non-crystalline InGaZnO₄ carrying 6.9 OH per nm² of surface, C atom (in a molecule with no bond to the surface; bonded to 3 H and N; one of 2 alike) of intact adsorbed SiMe3(NMe2), areal coverage of 0.86 per square nanometer / PBEsol ΔSCF on r2SCAN+rVV10 geometries (remark: its lab check passed, but had no case like this; one small patch, and a learned potential made the glass; the surface is metastable, as it has a lower form) / binding energy E_b of the carbon 1s level with respect to the vacuum level of the surface without adsorbates (calibrated to one measured line) 290.45 eV
Si(111)–SiO₂ interface, Si atom (bonded to 3 O at 1.61 to 1.66 Å and 1 Si at 2.55 Å; 1.4 Å from the defect's centre; 2.8 Å into the amorphous SiO2 from the interface) at an O vacancy (charge 0; 3.8 Å into the amorphous SiO2 from the interface) in a stack / PBEsol ΔSCF on HSE06 geometries (remark: atoms' shifts narrowly missed their lab check; one small model of the interface; the frozen core made Si's shifts 12% too large in test molecules) / Si 2p core-level shift relative to the same atom in the defect-free structure -0.51 eV / initial-state part of the defect-induced Si 2p BE shift (same atom, with vs. without the defect) 0.04 eV / final-state term of ΔE_B(Si 2p) relative to the same atom in the defect-free model -0.55 eV
the reaction Ir(acac)2* + O* → Ir(CH3C(O)CC(CH3)O)(acac)* + OH* on Ir(111), acac: acetylacetonate / rev-vdW-DF2 (remark: the barrier may be too low, as DFT didn't follow the whole path) / TS C···H distance (bond cleavage) 1.62 Å / hydrogen-oxygen distance in the activated complex (bond being formed) 1.07 Å / imaginary frequency of the transition state (magnitude, rigid slab) 194 1/cm / net Bader charge of the adsorbate at the transition state -0.98 e / ΔE_ZPE‡ for the forward reaction -0.15 eV
clean Ru(0001), C atom (bonded to 3 H and C; one of 3 alike) of intact adsorbed tBuNH2, areal coverage of 0.99 per square nanometer / RPBE ΔSCF on r2SCAN+rVV10 geometries (remark: not checked against measurements) / core-level C 1s binding-energy shift (relative to C bonded to 3 H and C in gaseous tBuNH2, after adding the adsorbate-free surface's work function) -0.80 eV
diffusion of the Ni self-interstitial in bulk MnP-type NiSi / RPBE (remark: not checked against measurements; a path might leave an antisite behind) / migration energy barrier 1.87 eV
an isolated pair of neutral Mo and W atoms, lowest electronic state found, relative to the separate atoms / scalar-relativistic PBE0 (remark: not checked against measurements; lacks spin-orbit coupling, which matters here) / interatomic potential energy U(r) at r = 1.1 Å 127.1 eV / interatomic potential energy U(r) at r = 1.2 Å 74.40 eV / interatomic potential energy U(r) at r = 1.3 Å 42.21 eV / interatomic potential energy U(r) at r = 1.4 Å 22.52 eV / interatomic potential energy U(r) at r = 1.5 Å 10.69 eV / interatomic potential energy U(r) at r = 1.6 Å 3.818 eV
SiH₃Cl* → SiH₂Cl* + H* step on the Ni-terminated δ-Ni₂Si(100) slab (axes b < a < c) / rev-vdW-DF2 (remark: this method missed its lab check; it probably has a faster way to split) / E_TS − E_IS, with the adsorbed reactant as initial state 0.04 eV / E_a,app (from the gas-phase reactant) -1.80 eV
a-Al₂O₃, one H2O molecule, lowest-energy site in one cell, centered 1.59 Å from the nearest atom of the pristine glass, shortest contact H–O 1.64 Å / rev-vdW-DF2 on r2SCAN+rVV10 geometries (remark: not checked against measurements; a learned potential made the glass; bonds of the glass change; for the intact gas, which may also react with the glass) / dissolution energy (referenced to the free gas, negative if favorable) -0.97 eV
(La, Ta) co-doped monoclinic Hf₀.₅Zr₀.₅O₂ (P21/c) with 3.12% La and 3.12% Ta on the cation sites, zero stress, one Hf₁₅Zr₁₅LaTaO₆₄ special quasirandom structure (SQS) / HSE06 (remark: not checked against measurements) / shortest axis of the pseudocubic unit cell 5.157 Å / intermediate pseudocubic lattice constant 5.197 Å / longest cell edge in the pseudocubic setting 5.329 Å
Si3N4 on the polar faces of Al0.25Ga0.75N, N atom (bonded to 2 Al at 1.88 to 1.90 Å and 2 Ga at 1.97 Å; 1.3 Å into the Al0.25Ga0.75N from the interface at the metal face (0001) of Al0.25Ga0.75N) in a stack / HSE06 (remark: one small model of the interface) / IAO partial charge on N in the ground state -0.97 e
ZnZr₂ (space group I4/mmm, No. 139), cell and coordinates from the r²SCAN meta-GGA / HSE06 + Boltzmann transport with a constant mean free path (remark: the same calculation in r2SCAN missed its lab check; the lattice has imaginary phonons at 295 K in one or more functionals) / apparent Hall density at T = 295 K based on the magnitude of the average R_H 1.61 ×10²² cm⁻³ / μ_Hall/ℓ (T = 295 K, MFP ℓ in nm) 2.81 cm²/Vs
monoclinic hafnium oxide, fluorine-on-oxygen substitution complexed with a vacancy on the oxygen sublattice (F_{O}–V_{O}), O sites with 3 Hf ligands, mean bond length 2.08 Å, and 3 Hf ligands, mean bond length 2.08 Å, net spin moment 0 μB when the charge is +3 and 1 μB when it is +2 / HSE06 (remark: the pair isn't bound at some charges) / configuration-coordinate difference ΔQ between the q = +3 and q = +2 equilibrium geometries 3.70 amu^½ Å / largest single-atom relaxation between charge states +3 and +2 0.23 Å
AlN (space group P63mc), ordered alloy with S on 1 of 8 N sites, wurtzite structure, neutral Al8N7S cell of symmetry P3m1, in shear on (10-10) along [-12-10], other stresses relaxed / RPBE / τ_true(γ = 21%) 15.6 GPa / τ_true(γ = 22.6%) 15.7 GPa / τ_true(γ = 24.5%) 15.5 GPa / τ_true(γ = 28%) 14.1 GPa
3C-silicon carbide (space group F-43m, No. 216), vanadium-on-carbon substitution, q = +3, V relaxed off-site to a vacancy–interstitial-like geometry, no electron–phonon scattering, defect density 1e20 cm⁻³ / HSE06 (partly with r2SCAN force constants) + T-matrix and Boltzmann transport (remark: the same calculation in r2SCAN missed its lab check on dopants that give free carriers; the defect's scattering is probably a little low; may not be converged in the phonon mesh) / thermal conductivity (lattice part, 200 K) 245 W m⁻¹ K⁻¹ / thermal conductivity (lattice part, 400 K) 143 W m⁻¹ K⁻¹ / thermal conductivity (lattice part, 600 K) 106 W m⁻¹ K⁻¹
Al₂O₃/Ga-terminated GaAs(001), Al atom (bonded to 5 O at 1.81 to 1.93 Å; 3.4 Å into the amorphous Al2O3 from the interface) in a stack / HSE06 (remark: one small model of the interface) / IAO partial charge on Al in the ground state 1.32 e
a free-standing (110) film of 7 cation layers cut from polar orthorhombic (Pca21) ZrO2, polar axis c, bare / r2SCAN+rVV10 (remark: not checked against measurements) / average metal–oxygen bond distance for O bonded to 2 cations on the side with the lower vacuum level 2.01 Å / average QTAIM atomic charge of O coordinated to 2 cations at the surface with the lower vacuum level -1.26 e / average metal–oxygen bond distance for O bonded to 3 cations on the side with the lower vacuum level 2.12 Å / average QTAIM atomic charge of O coordinated to 3 cations at the surface with the lower vacuum level -1.32 e
gas-phase ion-pair formation e⁻ + TaO(OMe) → Ta(OMe)⁺ + O⁻ + e⁻ / ωB97M-V//ωB97X-D3(BJ) (remark: not checked against measurements; spin-contaminated; a ground state's spin is unsure) / 0 K thermochemical threshold energy 13.18 eV
SiO₂(101) (α-cristobalite, single SiOH: 4.9 nm⁻²), surface O atom (bonded to H and Si, and to Hf of the adsorbate; level with the adsorbate-free surface's top heavy atom) beside the adsorbed product of the step O-Hf(NEt2)3* + NH3 → O-Hf(NH2)(NEt2)2* + HNEt2 (earlier: Hf(NEt2)4 binds at O-H and loses NEt2 as HNEt2), areal coverage of 0.61 per square nanometer / r2SCAN ΔSCF on r2SCAN+rVV10 geometries (remark: its lab check passed, but had no case like this; the product may have lower forms) / binding energy E_b of the oxygen 1s level with respect to the vacuum level of the surface without adsorbates (calibrated to one measured line) 538.86 eV / ΔBE(O 1s) vs. the substrate peak 0.89 eV / initial-state term of ΔE_B(O 1s) relative to the substrate line 0.83 eV / final-state (screening) contribution to the O 1s binding energy shift from the substrate line 0.06 eV
the gas-phase dissociative electron attachment e⁻ + WOBr4 → WOBr3 + Br⁻ / PBE0-D3(BJ)//ωB97X-D3(BJ) (remark: not checked against measurements) / 0 K thermochemical threshold energy -1.08 eV
first-order saddle point on the gas-phase ligand-exchange pathway from ZnCl₂ + Si₂H₆ to ZnHCl + SiH₃SiH₂Cl, on the S = 0 spin surface / ωB97X-D3(BJ) / distance between the Zn and Cl atoms of the bond being broken 2.33 Å / MBO of the breaking Zn–Cl bond 0.53 / distance between the Si and H atoms of the bond being broken 1.76 Å / MBO of the breaking Si–H bond 0.41 / d(Zn–H) of the forming bond 1.65 Å / Mayer's bond order for the nascent zinc-hydrogen bond 0.54
Lu₃Pd₄ (space group R-3, No. 148), cell and coordinates from the r²SCAN meta-GGA / GGA-PBEsol / ballistic conductance per unit area across the (0001) plane 0.337 ×10¹⁵ S/m² / ballistic conductance per unit area across the (10-10) plane 0.334 ×10¹⁵ S/m² / ballistic conductance per unit area across the (11-20) plane 0.338 ×10¹⁵ S/m² / ballistic conductance per unit area across the (10-11) plane 0.339 ×10¹⁵ S/m²
Si(001)–Al₂O₃ interface, model's 8 O atoms bonded to four Al in the amorphous Al2O3 in a stack / PBEsol on HSE06 geometries (remark: atoms' shifts narrowly missed their lab check; one small model of the interface) / average O 1s binding-energy shift in the initial-state approximation, referenced to the mean of the oxygen atoms inside the amorphous Al₂O₃ 0.19 eV / minimum O 1s binding energy shift without final-state screening, measured from the average line inside the amorphous Al₂O₃ -0.42 eV / upper end of the range of initial-state O 1s binding-energy shifts from the average line inside the a-Al₂O₃ 1.12 eV
amorphous InGaZnO_x (In/Ga/Zn molar ratio 1/3/2), O atom (bonded to 1 In, 1 Ga and 1 Zn; 2.63 Å from the defect) at an O vacancy holding one H (charge +1; as H on metal; the missing O was bonded to 1 In, 1 Ga and 2 Zn; nearest metals Ga at 1.7 Å, Zn at 2.1 Å, Zn at 2.3 Å, In at 2.8 Å and Ga at 3.5 Å) / LAK on r2SCAN geometries (remark: such values missed their lab check; a learned potential made the glass) / oxygen-17 quadrupolar coupling C_Q 5.03 MHz
Σ5 (210)[001] symmetric tilt grain boundary in rock-salt TiC / RPBE (remark: not checked against measurements) / grain boundary formation energy 2.033 J/m²
the gas-phase reaction InF3(NCMe) → InF3 + MeCN, NCMe: acetonitrile / PBE0-D3(BJ) (remark: this method missed its lab check) / BDE at 298 K 104.0 kJ/mol / ΔS of reaction at T = 298 K and p = 1 bar 125 J/(mol K)
Pt single atom on divacancy-defective freestanding h-BN monolayer / HSE06+rVV10 on r2SCAN+rVV10 geometries (remark: not checked against measurements; assumes that the spin changes freely; leaving the opening costs more) / E_b for penetration through the sheet, from the landing site 0.29 eV
amorphous In-Ga-Zn oxide (In:Ga:Zn = 5:1:6), nearest metal to an H on metal at an O vacancy holding one H (charge -1; with two electrons trapped on metals) / r²SCAN (remark: such values missed their lab check; a learned potential made the glass; most sites may ionize in a larger cell; some sites aren't minima in HSE06; some sites include a lasting rearrangement of the glass; most sites are probably less stable than at charge +1) / average absolute value of e²qQ/h (C_Q) for ⁷¹Ga at 4 such sites occupied by gallium 19.2 MHz / min abs(C_Q) of ⁷¹Ga for 4 sites with Ga as that atom 15.6 MHz / maximum magnitude of C_Q(⁷¹Ga) over 4 such Ga sites 25.8 MHz / 1σ scatter in the magnitude of C_Q(⁷¹Ga) over 4 sites occupied by Ga 4.5 MHz
dissociation of adsorbed CH₃CO into CH₃C* and O* on Al-terminated RuAl(100) / rev-vdW-DF2 (remark: not checked against measurements) / reaction energy relative to isolated adsorbed species, without coadsorbate interactions 0.18 eV
LuSi (space group Cmcm), r2SCAN structure, axes c < a < b / GGA-PBEsol / ballistic conductance per unit area across the (001) plane 0.774 ×10¹⁵ S/m² / ballistic conductance per unit area across the (100) plane 0.238 ×10¹⁵ S/m² / ballistic conductance per unit area across the (010) plane 0.312 ×10¹⁵ S/m² / ballistic conductance per unit area across the (110) plane 0.253 ×10¹⁵ S/m² / ballistic conductance per unit area across the (101) plane 0.598 ×10¹⁵ S/m² / ballistic conductance per unit area across the (011) plane 0.731 ×10¹⁵ S/m²
the gas-phase reaction LaCl2(SMe) → LaCl2 + SMe / CCSD(T)//PBE0-D3(BJ) (remark: not checked against measurements) / BDE at 298 K 360.6 kJ/mol
(021) twin boundary in the C54 phase of TiSi₂, cell axes named in order of increasing length, a, b, c / LAK + Landauer transport (remark: the same calculation in r2SCAN missed its lab check on pure metals' clean boundaries) / specific resistance 2.27 fΩ m² / average electron reflection coefficient 58.3 % / ballistic Landauer conductance per unit area 0.2570 ×10¹⁵ S/m²
otherwise hydrogen-covered silicon (001)-(2×1) surface with SB steps in the rebonded configuration, reaction SnH4(g) → SnH3* + H* (dissociative adsorption) at two neighbouring rebonded atoms at a step's foot (bare Si and bare Si), 4.73 nm² surface cell / HSE06-D3(BJ)//r2SCAN+rVV10 (remark: not checked against measurements) / energy of reaction, from isolated reactants to product -2.95 eV